First-principles data

According to rev-vdW-DF2//r2SCAN+rVV10, the reaction HfCp(NMe2)3 → C11H22HfN3* + H* (by C-H scission; HfCp(NMe2)3 = (cyclopentadienyl)tris(dimethylamido)hafnium) at a full inhibitor layer of pivalic acid (bound by tBuCOOH → C5H9O2* + ½ H2; 3.8 per nm²) on Ru (0001), bare (A = 1.57 nm² per cell) (remark: not checked against measurements; a product has no bond to the surface, and might desorb) has a ΔE_rxn (separated reactants → adsorbed products) of 0.28 eV.